BaMgO2 (space group P3121)
functional: r²SCAN
volumetric mass density: 4.74 g/cm3
cohesive energy per atom: 5.17 eV per atom

Zr2GeO6 (space group Pbcn, No. 60)
functional: r²SCAN
net spin moment: 0.00 μB/atom

TiNiSiO5 (space group Pnnm, No. 58)
functional: r2SCAN+U
volumetric mass density: 3.69 g/cm3
formation energy ΔEcp relative to the most competing phases: 29 meV/atom

TiCuBiO4 (space group Pc, No. 7)
functional: r2SCAN+rVV10
net spin moment: 0.00 μB/atom